{"formula": "Sn₅Y₈Ge", "sg": "I4̄, #82", "xc": "r2SCAN meta-GGA", "density of electronic states at εF [per eV per atom]": 0.098}
{"formula": "Ti2NbZn3", "sg": "P4/mmm", "xc": "r2SCAN meta-GGA", "density of electronic states at εF [per eV per atom]": 0.48}
{"formula": "Ga₃Pt₄Sr₂Ge", "sg": "P4̄m2, #115", "xc": "r2SCAN meta-GGA", "density of electronic states at εF [per eV per atom]": 0.46}
{"formula": "MgMn2Pd3", "sg": "P2/m", "xc": "r2SCAN meta-GGA", "density of electronic states at εF [per eV per atom]": 0.19}
{"formula": "SnPt₅", "sg": "C2/m, #12", "xc": "r2SCAN meta-GGA", "density of electronic states at εF [per eV per atom]": 0.81}
{"formula": "Mn₄Ta₅Hf", "sg": "P4/mmm, #123", "xc": "r2SCAN meta-GGA", "density of electronic states at εF [per eV per atom]": 0.50}
{"formula": "Co₁₄FeGe", "sg": "P4/mmm, #123", "xc": "r2SCAN meta-GGA", "density of electronic states at εF [per eV per atom]": 0.67}
{"formula": "Pt₂La₃Ge₃", "sg": "Cmcm, #63", "xc": "r2SCAN meta-GGA", "density of electronic states at εF [per eV per atom]": 0.29}
{"formula": "Pd4SbAs", "sg": "Cmc21", "xc": "r2SCAN meta-GGA", "density of electronic states at εF [per eV per atom]": 0.27}
{"formula": "Ni₂Co", "sg": "C2/m, #12", "xc": "r2SCAN meta-GGA", "density of electronic states at εF [per eV per atom]": 1.19}
{"formula": "Nb₃C₂", "sg": "Fddd, #70", "xc": "r2SCAN meta-GGA", "density of electronic states at εF [per eV per atom]": 0.54}
{"formula": "Rh₂LaAs₂", "sg": "P4/nmm, #129", "xc": "r2SCAN meta-GGA", "density of electronic states at εF [per eV per atom]": 0.52}